Crystal	Symmetry	Case	Method	Remark	Result
diamond cubic Si	Fd-3m	interstitial H next to interstitial H, charge 0, atom: Si with 4 Si at 2.35 to 2.39 Å, 2.2 Å from the defect	PBEsol ΔSCF on r2SCAN geometries	such values missed their lab check; one k-point can split like atoms by about 0.3 eV; the frozen core may make Si's shifts 10 to 20% too large	Si 2p core-level binding energy shift from the defect-free crystal 0.05 eV
SiO2 on Si(111) (model 2)	-	Si atom (bonded to 1 O at 1.66 Å and 3 Si at 2.35 to 2.38 Å; 0.9 Å into the Si from the interface) in a stack	HSE06 ΔSCF	atoms' shifts narrowly missed their lab check; one small model of the interface; the frozen core made Si's shifts 12% too large in test molecules	ΔBE(Si 2p) vs. the mean in the Si interior 0.94 eV
nitrided SiO2 on the (11-20) face of 4H-SiC	-	Si atom (bonded to 4 C at 1.88 to 1.90 Å; 6.8 Å into the 4H-SiC from the interface) in a stack	r2SCAN ΔSCF on HSE06 geometries	atoms' shifts narrowly missed their lab check; one small model of the interface; the frozen core made Si's shifts 12% too large in test molecules	Si 2p core-electron binding energy shift (ΔCEBE), with the 4H-SiC interior average set to zero -0.01 eV